DFT results

## supported Ni cluster of 3 atoms on α-SiO2(101) (cristobalite) with 4.9 single SiOH/nm², without surface reaction
DFT-PBEsol results
remark: the same calculation in r2SCAN+rVV10 missed its lab check; rests on an intact structure that is metastable against reacting with the surface; the flat form isn't level
energy of the heaped or upright form less the flat-lying form: 0.06 eV

## 5-atom Ag cluster on H-covered Si(100)-(2×1), each dimer atom bearing one H, without surface reaction
r²SCAN+rVV10 results
remark: this method missed its lab check
energy of the heaped or upright form less the flat-lying form: 0.28 eV

## Sb_3/graphene, without surface reaction
rev-vdW-DF2 results
remark: the same calculation in r2SCAN+rVV10 missed its lab check
energy of the heaped or upright form less the flat-lying form: 0.13 eV

## adsorbed Pt 5-mer on O-modified Ru(0001) (2×2 adlayer, θ = 1/4, hcp threefold sites), without surface reaction
DFT-PBEsol results
remark: the same calculation in r2SCAN+rVV10 missed its lab check; a larger cell may hold a lower, longer shape; rests on an intact structure that is metastable against reacting with the surface
energy of the heaped or upright form less the flat-lying form: 0.48 eV

## Ta_6/ML-WSe2 (ML = monolayer), without surface reaction
HSE06+D3(BJ)//r²SCAN+rVV10 results
remark: the same calculation in r2SCAN+rVV10 missed its lab check
energy of the heaped or upright form less the flat-lying form: -3.82 eV

## 2-atom Mo cluster on TiN(111), with a full layer of O in the places of the next N, and H on one O in three, without surface reaction
r²SCAN+rVV10 results
remark: this method missed its lab check; an idealized termination
energy of the heaped or upright form less the flat-lying form: 0.50 eV

## Cu4 cluster adsorbed on clean alpha-Al2O3(0001), without surface reaction
HSE06+D3(BJ)//r²SCAN+rVV10 results
remark: the same calculation in r2SCAN+rVV10 missed its lab check; the flat form isn't level
energy of the heaped or upright form less the flat-lying form: 0.47 eV

## Ru_2/ML-MoS2 (ML = monolayer), without surface reaction
r²SCAN+rVV10 results
remark: this method missed its lab check; a much lower form may have been missed; rests on an intact structure that is metastable against reacting with the surface
energy of the heaped or upright form less the flat-lying form: 1.84 eV

## a 4-atom Cu cluster on β-Si3N4(0001) with 6.0 Si-H and 6.0 NH per nm², unreacted with the surface
r²SCAN+rVV10 results
remark: this method missed its lab check; rests on an intact structure that is metastable against reacting with the surface; the flat form isn't level
energy of the heaped or upright form less the flat-lying form: -0.06 eV

## Ir_6/ML-WS2 (ML = monolayer), without surface reaction
rev-vdW-DF2 results
remark: the same calculation in r2SCAN+rVV10 missed its lab check
energy of the heaped or upright form less the flat-lying form: -1.01 eV

## a 4-atom In cluster on bare AlN(10-10), unreacted with the surface
r²SCAN+rVV10 results
remark: this method missed its lab check
energy of the heaped or upright form less the flat-lying form: 0.77 eV

## a 3-atom Ir cluster on monolayer h-BN, unreacted with the surface
r²SCAN+rVV10 results
remark: this method missed its lab check
energy of the heaped or upright form less the flat-lying form: -0.74 eV

## a 6-atom Au cluster on θ-TaN(0001), with a full layer of NH in the places of the next N, unreacted with the surface
RPBE results
remark: the same calculation in r2SCAN+rVV10 missed its lab check; a larger cell may hold a lower, longer shape; an idealized termination
energy of the heaped or upright form less the flat-lying form: 0.16 eV

## Ta_5 cluster adsorbed on Mo(110), without surface reaction
r²SCAN+rVV10 results
remark: this method missed its lab check
energy of the heaped or upright form less the flat-lying form: 1.44 eV

## adsorbed platinum cluster of 4 atoms on the clean W-terminated WC(0001) surface, without surface reaction
RPBE results
remark: the same calculation in r2SCAN+rVV10 missed its lab check; a larger cell may hold a lower, longer shape
energy of the heaped or upright form less the flat-lying form: 1.48 eV

## Mo_4 cluster adsorbed on Ti(0001), without surface reaction
RPBE results
remark: the same calculation in r2SCAN+rVV10 missed its lab check; rests on an intact structure that is metastable against reacting with the surface; the slab's magnetism may be an artefact
energy of the heaped or upright form less the flat-lying form: 1.31 eV